{"formula": "otherwise Cl-covered Si(001)-2×1", "case": "reaction SiH2Cl2(g) → SiHCl2* + H* (dissociative adsorption) at the two atoms of one dimer (bare Si and bare Si), 2.36 nm² cell", "xc": "RPBE//r²SCAN+rVV10", "remark": "r2SCAN+rVV10 missed its lab check on barriers", "activation barrier from the adsorbed state [eV]": 0.48, "apparent activation energy (TS relative to the separated reactants) [eV]": 0.54, "reverse activation energy [eV]": 1.83, "overall barrier height, largest energy difference between any state and a later, higher one [eV]": 0.54}
{"formula": "α-cristobalite SiO2(101) with 4.9 Q3 silanols (single Si-OH) per nm²", "case": "reaction O-ZrCl3* + NH3 → O-ZrCl2(NH2)* + HCl (co-reactant's ligand exchange; following O-H* + ZrCl4 → O-ZrCl3* + HCl; the grafted Zr is bonded to one O and one OH of the surface), cell cross-section 1.63 nm² parallel to the surface", "xc": "RPBE//r²SCAN+rVV10", "remark": "r2SCAN+rVV10 missed its lab check on barriers", "activation barrier from the adsorbed state [eV]": 1.69, "apparent activation energy (TS relative to the separated reactants) [eV]": 0.98, "barrier for the back reaction of the adsorbed products [eV]": 0.02, "overall energy barrier including desorption (largest rise from any state to a later one) [eV]": 1.69}